DFT results

Pb₃La₅S (space group P6₃/mcm, No. 193), Ga_Pb, 1 in 12; r2SCAN; a-axis length: 9.633 Å; c-axis lattice parameter: 7.174 Å; average bond length at the dopant site (13 nearest neighbors): 3.678 Å; relative change in volume per atom: -0.536 %
NaCl-type cupric oxide; PBEsol; a-axis length: 4.178 Å; density: 7.246 g/cm^3; average nearest-neighbor distance ⟨d_NN⟩: 2.089 Å; average distance d_avg from Cu to the 6 nearest atoms: 2.089 Å [lab value: CuO (tenorite, C2/c): density 6.4 g/cm³]
MoPt2-type Pt₂W, Si_W, 1 in 9; r2SCAN; a-axis length: 2.768 Å; unit-cell parameter b: 3.934 Å; c-axis lattice parameter: 8.327 Å; average bond length at the dopant site (12 nearest neighbors): 2.775 Å; relative change in volume per atom: -0.366 %
PtRh₄Mg₅ (space group P4/mmm, No. 123); r2SCAN; a-axis length: 3.095 Å; c-axis lattice parameter: 15.51 Å
Mg3Y3Ag2Zn (space group P31m); r2SCAN; a-axis length: 7.584 Å; c-axis lattice parameter: 4.188 Å
In₂Mg₅Sr (space group Immm, No. 71); r2SCAN; a-axis length: 4.585 Å; unit-cell parameter b: 8.521 Å; c-axis lattice parameter: 10.92 Å
Ni3Ti-type Pd₃Ti, Nb_Ti (site 1 of 2), 1 in 12; r2SCAN; a-axis length: 5.508 Å; c-axis lattice parameter: 9.014 Å; average bond length at the dopant site (12 nearest neighbors): 2.760 Å; relative change in volume per atom: 0.333 %
In₂Ni₃Se₂ (space group R3̄m, No. 166), Fe_Ni, 1 in 12; r2SCAN; a-axis length: 5.449 Å; c-axis lattice parameter: 14.20 Å; average bond length at the dopant site (2 nearest neighbors): 2.329 Å; relative change in volume per atom: 1.071 %
Zn₃Cd₂MgS₆ (space group P3m1, No. 156), Se_S (site 3 of 6), 1 in 24; r2SCAN; a-axis length: 3.951 Å; c-axis lattice parameter: 19.58 Å; average bond length at the dopant site (4 nearest neighbors): 2.538 Å; relative change in volume per atom: 0.584 %
YSc2Rh3 (space group P4/mmm); r2SCAN; a-axis length: 3.270 Å; c-axis lattice parameter: 9.904 Å
Bi₃In₂Sb (space group P6̄m2, No. 187); r2SCAN (remark: doubtful: the k-mesh, or the interpolation on it, may be too coarse); a-axis length: 5.701 Å; c-axis lattice parameter: 6.504 Å
MoTa₂Se₄Te₂ (space group P3m1, No. 156); r²SCAN+rVV10; a-axis length: 3.475 Å; c-axis lattice parameter: 20.73 Å
powellite (calcium molybdate), Gd_Ca, 1 in 4; PBEsol; a-axis length: 5.201 Å; c-axis lattice parameter: 11.23 Å; average bond length at the dopant site (8 nearest neighbors): 2.380 Å; relative change in volume per atom: -0.780 %
gamma-yttrium disilicate (space group P2₁/c, No. 14), Ti_Y, 1 in 8; r2SCAN; a-axis length: 4.679 Å; unit-cell parameter b: 10.74 Å; c-axis lattice parameter: 5.547 Å; average bond length at the dopant site (6 nearest neighbors): 2.103 Å; relative change in volume per atom: -2.305 %
Zn₄PdCa₂Si₃ (space group P4̄m2, No. 115); r2SCAN; a-axis length: 4.076 Å; c-axis lattice parameter: 10.67 Å
Zn₃NiZr₄ (space group P4/mmm, No. 123), Cd_Zn (site 2 of 2), 1 in 12; r2SCAN; a-axis length: 3.289 Å; c-axis lattice parameter: 13.34 Å; average bond length at the dopant site (8 nearest neighbors): 2.947 Å; relative change in volume per atom: 1.184 %